compound, space group, case, method, remark, result
MoSeTe, P-6m2, (0001)-plane biaxial strain: -4.5%, LDA, -, strain energy 60.83 meV per atom; mean in-plane normal stress in the tension-positive convention -10.63 GPa
shandite-type Co3Sn2S2, -, (0001)-plane biaxial strain: -0.5%, MACE-MPA-0 (machine-learned potential), -, strain energy 0.545 meV per atom; mean in-plane normal stress in the tension-positive convention -1.137 GPa
Fe2PtNi5, Pmmm, (100)-plane biaxial strain: -3.6%, PBEsol, doubtful, strain energy 32.47 meV per atom
NaAlTe2, I4/mcm, "+4.5% uniaxial strain along [100], other dimensions held", SCAN, -, strain energy 3.450 meV per atom; uniaxial tensile stress (negative in compression) 0.908 GPa
W2MoO9, Cmmm, applied [100]–[010] shear of +0.75%, PBE, -, strain energy 0.655 meV per atom; τ 1.996 GPa
SnPbSi2Ge4, I-4, +1% biaxial strain in the (001) plane, PBEsol, -, strain energy 1.342 meV per atom; mean in-plane normal stress in the tension-positive convention 0.914 GPa
lanthanum tantalate (LaTaO4), Cmc21, "(001) plane strained biaxially by -3.6%, remaining dimensions unchanged", MACE-MPA-0 (machine-learned potential), -, strain energy 40.40 meV per atom; mean in-plane normal stress in the tension-positive convention -14.07 GPa
BaSrHf2O6, P4/mmm, under uniaxial strain of -1.2% in the [001] direction, PET-OMAD-S (machine-learned potential), -, strain energy 2.047 meV per atom; uniaxial tensile stress (negative in compression) -3.964 GPa
SnPt2S6, P-3m1, "(0001) plane strained biaxially by +2%, remaining dimensions unchanged", PBE+D3(BJ), -, strain energy 10.64 meV per atom; mean in-plane normal stress in the tension-positive convention 4.378 GPa
Suzuki phase Na6MnCl8, -, under uniaxial strain of -3% in the [110] direction, MACE-MPA-0 (machine-learned potential), -, strain energy 2.057 meV per atom; uniaxial tensile stress (negative in compression) -0.917 GPa
alpha-silicon nitride, -, "+1.5% strain along [1-100], no Poisson relaxation", MACE-MPA-0+D3(BJ) (machine-learned potential), -, strain energy 2.990 meV per atom; uniaxial tensile stress (negative in compression) 6.093 GPa
PtNiSi2, Pmn21, "+1% strain along [010], no Poisson relaxation", SevenNet-0 (machine-learned potential), -, strain energy 0.945 meV per atom; uniaxial tensile stress (negative in compression) 2.170 GPa
RuIn3, P42/mnm, (001)-plane biaxial strain: +2.4%, PBEsol, -, strain energy 10.02 meV per atom; mean in-plane normal stress in the tension-positive convention 3.202 GPa
ordered Al0.2Sc0.8N, R-3m, "(0001) plane strained biaxially by +2%, remaining dimensions unchanged", PET-OMat-S (machine-learned potential), -, strain energy 13.44 meV per atom; mean in-plane normal stress in the tension-positive convention 9.502 GPa
ordered CaBr1.5Cl0.5, Pm, under uniaxial strain of +1.2% in the [001] direction, MACE-MPA-0 (machine-learned potential), -, strain energy 0.241 meV per atom; uniaxial tensile stress (negative in compression) 0.206 GPa
chalcopyrite magnesium silicon phosphide, I-42d, under uniaxial strain of -0.8% in the [001] direction, MACE-MPA-0 (machine-learned potential), -, strain energy 0.152 meV per atom; uniaxial tensile stress (negative in compression) -0.281 GPa